First-principles data

We ran PBE on Li₂MgBr₄ (Cmmm, no. 65) and found that its volume is 24.4 Å³/atom.

When TiTaN₃ (R3c, no. 161) is calculated with r2SCAN, the volume is 11.0 Å³/atom.

We ran DD-RSH-CAM with spin-orbit coupling on SnAs₂O₇ (C2, no. 5) and found that its theoretical excess of the least direct gap over the band gap by DD-RSH-CAM is 0.00 eV.

We ran r2SCAN on NaLi₃Pt₂Bi₂ (Pmm2, no. 25) and found that its energy of formation is -0.49 eV/atom.

We ran r2SCAN on GdScTa2B6 (Amm2) and found that its bulk modulus is 200 GPa.

When CeReFeB₆ (Pmmm, no. 47) is calculated with r2SCAN, the bulk modulus is 244 GPa.

We ran r²SCAN+D4 on (CNCl)(CCl₄) (P2₁/m, no. 11) and found that its energy of formation is -0.05 eV/atom.

We ran PBE on Mg₈Pd (I4/mmm, no. 139) and found that its shear modulus is 18 GPa and its Young's modulus is 47 GPa.